- 4H-silicon carbide [P6<sub>3</sub>mc, #186], defect pair of an interstitial oxygen atom and a titanium substitutional on silicon (O<sub>i</sub>–Ti<sub>Si</sub>), 4H polytype, charge -1, spin 1/2, on the quasi-cubic site of Si, about Cs symmetry, nucleus: Si with 4 C at 1.87 to 1.89 Å, 5.21 Å from the atom with the most spin: HSE06 (remark: this charge is never the stable one; sensitive to the k-mesh; rough, as it's sensitive to the k-mesh; the isotropic part lacks core polarization) ²⁹Si isotropic hyperfine coupling constant -11.3 MHz, ²⁹Si anisotropic HFCC A<sub>aniso</sub> (A∥ = A<sub>iso</sub> + 2A_aniso) -0.63 MHz
- diamond cubic silicon [Fd-3m, #227], defect pair of sulfur at a substitutional site and bismuth at a substitutional site (SSi–BiSi), charge 0, spin 1/2, about Cs symmetry, nucleus: Si with 1 S at 2.33 Å and 3 Si at 2.33 to 2.35 Å, with the most spin, mean of 2 alike: DD-PBE0 on HSE06 geometries (remark: probably depends on the cell's size; the isotropic part lacks core polarization) ²⁹Si isotropic hyperfine coupling constant -24.4 MHz, ²⁹Si anisotropic HFCC A<sub>aniso</sub> (A∥ = A<sub>iso</sub> + 2A_aniso) -10.1 MHz